Relaxed structures from a DFT study of interstitial Cu at the P core of the 30° Shockley partial in InP (F-43m)

They can include metastable forms and reference structures, such as a clean host or a free molecule. Learned potentials proposed many of the starting structures, and made any amorphous part.

The defect in the dipole's cell (CuIn288P288, charge -1), relaxed in r2SCAN:
577
Lattice="22.3452 -20.4671 0.9988 21.172 20.4671 -0.9253 0 0 16.707" pbc="T T T"
P 13.019 9.8 -0.402
In 27.558 7.234 -0.253
P 27.527 9.79 -0.254
In 15.449 10.638 -0.271
In 29.919 10.68 -0.342
P 17.904 6.386 -0.226
P 25.153 6.38 -0.193
In 20.322 7.229 -0.189
P 20.296 9.786 -0.203
In 22.71 10.638 -0.199
P 15.471 13.198 -0.244
P 22.716 13.194 -0.157
In 17.897 14.044 -0.165
In 25.127 14.056 -0.195
In 25.223 3.825 -0.134
P 17.962 16.601 -0.068
P 25.164 16.611 -0.107
In 22.941 0.416 0.023
In 20.387 17.465 -0.043
P 13.351 -0.43 0.077
In 13.472 -2.979 0.25
In 27.997 -2.978 0.235
P 30.534 -7.225 0.394
In 11.147 -6.399 0.438
P 11.104 -3.868 0.416
P 32.975 -3.739 0.371
In 32.955 -6.317 0.487
P 8.744 -7.248 0.622
In 6.395 -2.962 0.749
In 35.416 -2.925 0.855
P 6.516 -0.4 0.95
In 4.141 0.414 0.979
P 42.935 -0.443 1.13
In 40.55 0.424 1.185
P 35.614 -0.394 1.287
P 4.388 2.972 1.275
P 6.963 6.336 1.385
In 6.842 3.685 1.478
In 35.924 3.89 1.523
P 35.971 6.439 1.559
In 9.401 7.21 1.632
P 33.52 3.13 1.692
In 31.15 7.306 1.703
P 31.132 9.85 1.729
In 11.811 10.678 1.67
P 9.802 -0.566 1.768
P 11.904 2.915 1.764
P 14.256 6.382 1.77
P 28.768 6.394 1.829
P 16.663 9.788 1.827
In 26.319 10.636 1.841
In 14.304 3.816 1.856
In 28.829 3.834 1.89
P 21.531 6.376 1.906
In 16.679 7.228 1.853
In 23.942 7.226 1.895
P 23.911 9.781 1.887
In 19.084 10.635 1.884
P 19.101 13.194 1.925
P 26.311 13.188 1.882
In 21.518 14.048 1.94
P 31.262 -0.453 1.979
P 19.185 2.975 1.954
P 26.432 2.972 1.958
In 21.597 3.819 1.969
P 21.576 16.606 2.038
In 23.994 17.469 2.006
P 16.9 -0.421 2.136
P 24.18 -0.443 2.106
In 19.307 0.421 2.11
In 26.577 0.418 2.071
In 12.071 0.358 2.163
P 19.524 -17.482 2.305
In 21.932 -16.622 2.265
P 21.998 -14.063 2.345
P 19.585 -7.236 2.349
In 21.994 -6.391 2.337
P 21.93 -3.837 2.256
In 17.064 -2.973 2.274
In 24.341 -2.993 2.268
In 33.504 0.665 2.335
In 17.199 -13.187 2.4
In 24.406 -13.206 2.361
P 17.203 -10.635 2.421
P 24.445 -10.649 2.377
In 19.609 -9.789 2.376
In 26.862 -9.801 2.434
P 26.859 -7.245 2.388
In 14.733 -6.372 2.423
P 14.666 -3.819 2.36
P 29.234 -3.839 2.356
In 31.652 -2.949 2.395
In 12.363 -9.763 2.541
In 29.282 -6.395 2.464
In 9.923 -2.949 2.525
P 31.739 -10.682 2.57
P 12.327 -7.207 2.552
P 34.167 -7.215 2.604
In 7.538 -6.412 2.724
In 36.603 -6.396 2.833
P 7.553 -3.875 2.807
P 36.657 -3.837 2.926
In 39.106 -3.009 3.027
P 3 -0.437 3.101
In 7.901 0.37 3.069
In 0.607 0.423 3.167
P 39.36 -0.46 3.254
In 36.972 0.374 3.359
P 8.141 2.919 3.522
P 37.097 2.957 3.574
P 10.598 6.319 3.748
In 34.77 7.29 3.654
In 10.602 3.732 3.776
In 32.38 3.995 3.806
P 32.345 6.523 3.795
In 13.017 7.217 3.839
P 13.015 9.792 3.778
In 29.928 10.67 3.834
In 27.56 7.242 3.919
P 27.528 9.796 3.922
In 15.442 10.64 3.905
P 15.461 13.203 3.933
P 15.536 2.969 3.977
P 30.038 2.971 3.964
In 17.956 3.816 4.029
In 25.22 3.824 4.038
P 17.895 6.375 3.954
P 25.156 6.38 3.98
In 20.314 7.222 3.989
P 20.292 9.78 3.974
In 22.707 10.634 3.979
P 22.717 13.192 4.021
In 17.889 14.044 4.015
In 25.129 14.049 3.986
In 30.123 0.392 4.106
P 22.819 2.969 4.063
P 17.949 16.601 4.12
P 25.177 16.607 4.08
In 20.374 17.465 4.135
P 27.735 -0.452 4.195
P 20.569 -0.436 4.182
In 15.654 0.416 4.218
In 22.965 0.416 4.178
In 20.707 -2.987 4.331
P 13.233 -0.43 4.346
P 23.123 -17.481 4.351
In 18.315 -16.629 4.403
In 25.543 -16.632 4.371
P 25.633 -14.069 4.435
In 20.795 -13.209 4.44
P 23.212 -7.245 4.432
In 18.368 -6.387 4.433
P 18.305 -3.835 4.35
P 25.568 -3.849 4.375
In 27.985 -2.994 4.419
P 18.389 -14.066 4.475
In 28.056 -13.232 4.506
P 20.816 -10.65 4.461
P 28.105 -10.666 4.514
In 15.995 -9.786 4.513
In 23.227 -9.801 4.464
P 15.966 -7.237 4.49
In 25.629 -6.404 4.466
P 32.987 -3.73 4.545
In 13.459 -2.977 4.459
P 13.593 -10.633 4.594
In 30.529 -9.797 4.638
P 30.535 -7.225 4.571
In 11.116 -6.347 4.655
In 32.956 -6.312 4.663
P 11.051 -3.776 4.679
P 8.734 -7.251 4.802
In 6.423 -3.013 4.937
In 35.453 -2.969 5.025
P 6.655 -0.453 5.145
In 33.585 0.658 5.133
In 4.25 0.422 5.185
P 42.893 -0.441 5.302
In 40.501 0.426 5.379
P 4.433 2.983 5.447
P 35.827 -0.471 5.488
In 6.872 3.823 5.554
P 6.937 6.386 5.605
In 35.948 3.899 5.673
P 35.976 6.446 5.727
In 9.375 7.207 5.803
In 11.802 10.676 5.845
P 11.844 2.883 5.947
P 33.562 3.108 5.864
In 31.141 7.304 5.903
P 31.13 9.844 5.914
In 14.276 3.786 6.038
In 28.817 3.834 6.031
P 14.236 6.356 5.951
P 28.76 6.392 6.001
In 16.663 7.214 6.029
P 16.654 9.776 6.001
In 26.318 10.626 6.021
P 19.2 2.975 6.126
P 26.422 2.97 6.13
In 21.609 3.821 6.144
P 21.535 6.376 6.08
In 23.945 7.223 6.069
P 23.909 9.778 6.064
In 19.077 10.626 6.059
P 19.097 13.184 6.098
P 26.305 13.177 6.067
In 21.514 14.043 6.116
P 31.465 -0.382 6.183
P 21.57 16.601 6.208
In 23.984 17.472 6.181
P 16.982 -0.438 6.258
P 24.153 -0.449 6.287
In 19.37 0.423 6.256
In 26.54 0.416 6.266
In 21.92 -16.621 6.446
P 21.926 -3.84 6.431
In 17.1 -2.99 6.436
In 24.337 -2.998 6.446
P 19.509 -17.481 6.484
P 22.008 -14.061 6.518
In 24.426 -13.207 6.532
P 19.583 -7.236 6.524
In 21.992 -6.393 6.513
P 14.715 -3.861 6.506
P 29.258 -3.818 6.53
In 12.1 0.377 6.535
In 17.205 -13.186 6.571
P 17.204 -10.634 6.595
P 24.452 -10.649 6.552
In 19.61 -9.79 6.551
In 26.878 -9.815 6.603
P 26.872 -7.251 6.562
In 14.758 -6.411 6.587
In 29.292 -6.38 6.639
In 31.68 -2.905 6.571
P 31.734 -10.684 6.745
In 12.379 -9.825 6.691
P 12.365 -7.284 6.675
P 34.162 -7.217 6.78
In 7.536 -6.445 6.917
In 9.934 -3.104 6.906
In 36.598 -6.401 7.021
P 7.53 -3.904 7.026
P 36.642 -3.844 7.13
In 39.081 -2.994 7.21
P 2.988 -0.432 7.242
In 0.599 0.43 7.309
In 7.664 0.417 7.349
P 39.295 -0.44 7.458
In 36.907 0.458 7.605
P 8.095 2.949 7.643
P 9.941 -0.639 7.765
P 37.091 3.013 7.762
In 34.765 7.268 7.832
P 10.579 6.313 7.92
In 10.572 3.725 7.975
In 32.362 3.904 7.956
P 32.353 6.456 7.962
In 13.001 7.211 8.016
P 13.009 9.787 7.952
In 29.916 10.65 8.018
P 15.565 2.972 8.143
P 29.997 2.999 8.131
P 17.903 6.386 8.127
In 27.556 7.223 8.1
P 27.521 9.777 8.101
In 15.438 10.629 8.082
P 15.464 13.19 8.109
In 30.173 0.453 8.212
P 22.824 2.968 8.242
In 17.976 3.832 8.198
In 25.226 3.822 8.218
P 25.151 6.375 8.159
In 20.321 7.227 8.163
P 20.291 9.783 8.151
In 22.706 10.631 8.156
P 22.706 13.186 8.2
In 17.889 14.039 8.187
In 25.116 14.039 8.167
P 27.78 -0.437 8.342
P 17.951 16.596 8.282
P 25.139 16.592 8.259
In 20.373 17.463 8.307
P 20.564 -0.435 8.37
In 15.864 0.432 8.361
In 22.959 0.415 8.366
P 23.13 -17.477 8.523
In 25.555 -16.625 8.533
P 18.311 -3.839 8.532
P 25.577 -3.847 8.548
In 20.711 -2.986 8.509
P 13.531 -0.49 8.457
In 18.321 -16.615 8.586
P 25.637 -14.064 8.619
In 20.8 -13.203 8.611
P 20.819 -10.645 8.637
In 23.233 -9.799 8.637
P 23.216 -7.242 8.608
In 18.369 -6.392 8.612
In 25.636 -6.405 8.638
In 13.552 -3.046 8.621
In 27.994 -2.981 8.587
P 18.392 -14.054 8.652
In 28.067 -13.231 8.7
P 28.098 -10.664 8.707
In 15.99 -9.8 8.692
P 15.968 -7.249 8.673
P 30.53 -7.228 8.749
P 32.973 -3.74 8.724
P 13.586 -10.651 8.778
In 30.522 -9.801 8.813
In 11.186 -6.571 8.816
In 32.951 -6.319 8.84
P 11.233 -4.062 8.83
P 8.744 -7.28 8.985
In 6.364 -2.999 9.131
In 35.414 -2.924 9.206
P 6.434 -0.45 9.377
In 4.091 0.439 9.393
P 42.914 -0.444 9.458
In 40.533 0.427 9.524
P 35.613 -0.392 9.636
P 4.41 2.988 9.629
In 6.872 3.781 9.726
P 6.934 6.355 9.809
In 35.923 3.889 9.877
P 35.968 6.439 9.914
P 10.005 -0.663 10.017
P 33.518 3.129 10.046
In 9.37 7.2 9.983
In 11.8 10.673 10.02
P 11.906 2.907 10.094
P 14.254 6.377 10.118
In 31.147 7.287 10.059
P 31.135 9.829 10.087
In 14.314 3.814 10.204
In 28.828 3.827 10.245
P 28.765 6.385 10.184
In 16.677 7.226 10.206
In 23.948 7.229 10.248
P 16.659 9.785 10.18
P 23.914 9.783 10.24
In 19.08 10.631 10.238
In 26.323 10.635 10.197
P 26.319 13.187 10.238
P 31.259 -0.454 10.334
P 19.203 2.979 10.303
P 26.43 2.969 10.313
In 21.61 3.827 10.32
P 21.538 6.381 10.257
P 19.09 13.189 10.278
In 21.506 14.041 10.296
In 26.576 0.415 10.426
P 21.548 16.597 10.39
In 23.96 17.461 10.363
P 17.008 -0.433 10.483
P 24.178 -0.443 10.462
In 12.278 0.38 10.483
In 19.388 0.429 10.461
In 21.921 -16.618 10.615
P 21.93 -3.836 10.61
In 17.122 -2.987 10.625
In 24.342 -2.994 10.619
P 19.514 -17.48 10.658
P 22.001 -14.059 10.696
In 24.416 -13.209 10.702
P 24.446 -10.651 10.732
In 19.607 -9.79 10.727
P 26.859 -7.257 10.744
P 19.584 -7.236 10.704
In 21.993 -6.391 10.688
P 14.742 -3.868 10.716
P 29.23 -3.84 10.711
In 31.65 -2.95 10.749
In 33.503 0.663 10.689
In 17.197 -13.189 10.751
P 17.201 -10.636 10.777
In 26.87 -9.817 10.785
In 14.768 -6.417 10.775
In 29.278 -6.396 10.817
In 10.002 -3.126 10.848
P 31.731 -10.689 10.92
In 12.39 -9.853 10.898
P 12.388 -7.319 10.911
P 34.163 -7.218 10.956
In 7.55 -6.416 11.089
In 36.598 -6.398 11.185
P 7.575 -3.872 11.17
P 36.652 -3.839 11.278
In 39.099 -3.009 11.379
P 2.894 -0.446 11.446
In 7.903 0.302 11.406
In 0.529 0.432 11.513
P 39.355 -0.46 11.601
In 36.968 0.375 11.711
P 8.195 2.87 11.769
P 37.092 2.959 11.931
In 34.775 7.277 12.023
In 10.641 3.715 12.149
P 10.603 6.306 12.082
P 13.014 9.791 12.126
In 32.379 3.991 12.163
P 32.346 6.518 12.153
In 13.019 7.217 12.189
In 29.929 10.665 12.188
P 15.56 2.977 12.321
P 30.036 2.969 12.321
P 17.906 6.384 12.304
P 25.157 6.381 12.335
In 20.323 7.228 12.341
In 27.561 7.241 12.274
P 20.295 9.784 12.326
P 27.529 9.793 12.276
In 15.441 10.64 12.258
In 22.71 10.635 12.332
P 15.457 13.203 12.286
In 25.126 14.049 12.338
P 22.821 2.971 12.418
In 17.974 3.827 12.376
In 25.222 3.825 12.393
P 22.715 13.19 12.372
In 17.884 14.043 12.37
P 25.166 16.601 12.419
In 15.764 0.426 12.535
In 22.975 0.419 12.543
In 30.121 0.39 12.463
P 17.938 16.6 12.474
In 20.36 17.464 12.492
P 27.732 -0.452 12.552
P 13.391 -0.449 12.618
P 20.582 -0.433 12.562
P 23.109 -17.477 12.702
In 25.532 -16.628 12.705
P 18.319 -3.835 12.725
P 25.564 -3.846 12.73
In 20.718 -2.985 12.694
In 18.309 -16.626 12.758
P 18.383 -14.063 12.829
P 25.611 -14.067 12.805
In 20.788 -13.206 12.787
P 20.81 -10.646 12.816
In 23.222 -9.797 12.812
P 23.207 -7.241 12.787
In 18.375 -6.388 12.795
In 25.625 -6.4 12.815
In 13.508 -3.004 12.778
In 27.983 -2.993 12.773
In 28.03 -13.235 12.857
P 28.1 -10.67 12.891
In 15.998 -9.791 12.877
P 15.975 -7.242 12.866
P 30.533 -7.227 12.924
P 32.986 -3.73 12.898
P 13.601 -10.65 12.981
In 30.527 -9.8 12.987
In 11.162 -6.436 12.978
In 32.954 -6.313 13.015
P 11.143 -3.9 12.968
P 8.751 -7.259 13.157
In 6.397 -2.969 13.285
In 35.453 -2.97 13.379
P 6.531 -0.423 13.463
In 4.158 0.398 13.504
In 33.588 0.657 13.488
P 42.863 -0.442 13.666
In 40.477 0.426 13.737
P 35.831 -0.471 13.844
P 4.397 2.961 13.786
In 6.865 3.647 13.788
In 35.948 3.899 14.036
P 6.962 6.326 13.978
P 35.977 6.446 14.098
In 9.41 7.212 14.14
P 9.802 -0.554 14.177
P 33.562 3.106 14.22
In 11.81 10.678 14.195
P 11.905 2.91 14.287
P 14.258 6.379 14.295
In 31.143 7.309 14.259
P 31.133 9.849 14.27
In 14.308 3.812 14.386
In 28.817 3.837 14.387
P 21.538 6.38 14.435
P 28.762 6.395 14.357
In 16.68 7.228 14.38
In 23.948 7.229 14.424
P 16.662 9.788 14.353
P 23.916 9.784 14.417
In 19.084 10.632 14.413
In 26.324 10.64 14.374
P 26.32 13.192 14.413
P 31.467 -0.382 14.538
P 19.199 2.98 14.482
P 26.422 2.972 14.486
In 21.608 3.824 14.499
P 19.099 13.189 14.451
In 21.515 14.044 14.468
In 23.982 17.464 14.526
P 16.966 -0.426 14.644
In 19.357 0.427 14.631
In 26.539 0.419 14.626
P 21.567 16.6 14.559
P 24.151 -0.445 14.655
In 12.077 0.35 14.681
P 19.504 -17.481 14.838
In 21.914 -16.618 14.798
P 21.925 -3.836 14.798
In 17.092 -2.979 14.799
In 24.336 -2.994 14.804
P 21.987 -14.058 14.873
In 17.204 -13.183 14.931
In 24.393 -13.197 14.88
P 24.443 -10.641 14.906
In 19.608 -9.786 14.91
In 26.861 -9.791 14.948
P 19.581 -7.233 14.89
P 26.867 -7.234 14.915
In 14.753 -6.387 14.949
In 21.99 -6.39 14.872
P 14.703 -3.837 14.881
P 29.259 -3.817 14.884
In 31.68 -2.905 14.925
P 17.202 -10.63 14.963
In 29.293 -6.378 14.991
In 9.935 -2.931 15.047
P 31.739 -10.683 15.095
In 12.378 -9.805 15.068
P 12.362 -7.263 15.063
P 34.163 -7.216 15.132
In 7.548 -6.398 15.259
P 7.56 -3.86 15.346
In 36.599 -6.4 15.375
P 36.643 -3.843 15.486
In 39.083 -2.994 15.569
P 2.948 -0.441 15.588
In 7.934 0.282 15.642
In 0.576 0.433 15.668
P 39.298 -0.442 15.828
In 36.91 0.455 15.965
P 8.159 2.949 16.041
Cu 7.46 5.19 15.98
P 37.094 3.009 16.119
In 34.762 7.29 16.198
In 10.646 3.727 16.332
In 32.364 3.911 16.311
P 10.609 6.324 16.269
P 32.355 6.463 16.318
In 13.031 7.227 16.365
P 15.556 2.979 16.5
P 30 3.004 16.485
In 30.177 0.457 16.566
P 22.819 2.97 16.599
In 17.967 3.829 16.553
P 20.541 -0.431 16.745
P 27.785 -0.434 16.697
In 15.727 0.424 16.707
P 23.135 -17.473 16.872
In 18.323 -16.617 16.943
In 25.564 -16.62 16.88
P 18.291 -3.827 16.903
P 25.579 -3.839 16.904
In 20.696 -2.983 16.872
P 18.389 -14.057 17.01
P 25.603 -14.058 16.967
In 20.793 -13.202 16.972
In 27.985 -13.154 17.028
P 20.818 -10.645 16.993
In 23.228 -9.794 16.994
P 15.953 -7.227 17.043
P 23.216 -7.239 16.963
In 18.358 -6.381 16.974
In 25.633 -6.394 16.992
P 28.101 -10.62 17.053
In 15.984 -9.78 17.054
P 13.579 -10.624 17.156
In 30.543 -9.795 17.167
